PBEsol predicts that non-crystalline Ru$_{65}$C$_{35}$ (melted and then quenched) (remark: some light atoms bonded to each other; not fully relaxed; a learned potential made the glass) has a DOS at E$_{F}$ of 0.76 states/(eV atom).
harmonic transition-state theory on RPBE//rev-vdW-DF2 predicts that SiCl$_{3}$N(CH$_{3}$)$_{2}$(a) → SiCl$_{2}$N(CH$_{3}$)$_{2}$(a) + Cl(a) on the Si-terminated (112) face of the tetragonal polymorph of WSi$_{2}$ (remark: the reactant is unbound in this method, so this means little) has a log10 of the rate constant of the forward reaction in s⁻¹ at 200 °C of 4.0, a log10 of the rate constant of the forward reaction in s⁻¹ at 300 °C of 5.5 and a log10 of the rate constant of the forward reaction in s⁻¹ at 400 °C of 6.5.
transition-state theory on r2SCAN+rVV10 predicts that the reaction MoOCl4 → MoCl4* + O* at a full inhibitor layer of aniline (bound by aniline → C6H6N* + ½ H2; 2.6 per nm²) on pristine Mo(110) (surface cell area 1.54 nm², p = 10 Pa) (remark: not checked against measurements; each molecule is taken to wait as the bound ion; from a constrained structure, not a true saddle; with estimated vibrations) has a log10(k$_{rev}$/s⁻¹) at 400 °C of 3.1.
DD-r2SCAN predicts that a F-for-O substitution complexed with a F-for-O substitution in monoclinic HfO$_{2}$ (space group P2$_{1}$/c) (most stable configuration of each charge state) (remark: the supercell may bias an open shell's anisotropy; not checked against measurements) has a P$_{min}$ (q = -1, E$_{F}$ at VBM), lowest principal value of the elastic dipole tensor P$_{ij}$ (P > 0 for expansion) of -6.4 eV, an intermediate principal double-force moment of the defect (elastic dipole, positive = expansive), charge -1, Fermi level at the top of the valence band of 2.0 eV and a largest principal value of the elastic dipole tensor in charge state -1 with the Fermi level at the VBM (positive for lattice expansion) of 3.3 eV.
rev-vdW-DF2 on r2SCAN+rVV10 geometries predicts that one H2O molecule in Si$_{32}$C$_{16}$O$_{48}$H$_{32}$ supercell representing OSG (SiCOH) with one CH$_{2}$ bridge per three oxygen bridges (at the bottleneck of a single glass model, ring made of 9 Si, 3 C and 6 O, centered 0.74 Å from the nearest atom of the undeformed glass, closest gas–glass pair H–H at 1.85 Å) (remark: not checked against measurements; the glass is a bond-switching model) has a permeation barrier (highest point on the lowest-barrier path through the glass, relative to the free gas) of 0.45 eV and an overall diffusion barrier along the optimal minimum-energy path (MEP) through the glass, referenced to the lowest-energy site of 0.96 eV.
r2SCAN+rVV10 predicts that the reaction Zr-O + H2O → Zr-OH + H-O of one molecule with one Zr-O bond in glassy ZrO$_{2}$ (one representative bond, d(Zr–O) = 2.05 Å, forming ∠Zr–O–Zr = 98° and 140°, attacked Zr bound to 7 O, leaving O to 3 Zr) (remark: this method missed its lab check on reaction energies; a learned potential made the glass; other bonds change too; the search is unsure in glasses with a metal; the attacked bond doesn't fully break) has a free energy change of the reaction at 25 °C with every gaseous species at 1 bar of 0.72 eV, a free energy change of the reaction at 400 °C with every gaseous species at 1 bar of 1.41 eV and a free energy change of the reaction at 900 °C with every gaseous species at 1 bar of 2.30 eV.
DD-r2SCAN predicts that interstitial F in InGaZnO4 (space group P2/m) (with its cations ordered, net spin 3 μB at charge +2 and 2 μB at charge +1, in a metastable form at charge +1) (remark: the same atoms are lower as another defect; from an extrapolated curve; such barriers missed their lab check, and real ones can be far lower) has a height of the crossing point above the initial-state minimum in the configuration coordinate diagram, electron capture at q = +2 of 0.58 eV, an electron capture barrier from Marcus theory (initial charge state +2) of 0.86 eV, a hole capture barrier E$_{b}$ (classical, CCD, initial charge state q = +1) of 0.06 eV and a Marcus activation energy for hole capture by the defect in charge state +1 of 0.08 eV.
RPBE//rev-vdW-DF2 predicts that N(CH$_{3}$)$_{3}$/W(110) (1.14 nm² surface supercell) has a mean adsorption energy (per adsorbate, negative for favorable adsorption) at a surface density of 0.9 nm⁻² of -0.17 eV, a mean adsorption energy (per adsorbate, negative for favorable adsorption) at a surface density of 1.8 nm⁻² of -0.08 eV, a mean adsorption energy (per adsorbate, negative for favorable adsorption) at a surface density of 2.6 nm⁻² of 0.17 eV and a mean adsorption energy (per adsorbate, negative for favorable adsorption) at a surface density of 3.5 nm⁻² of 0.43 eV.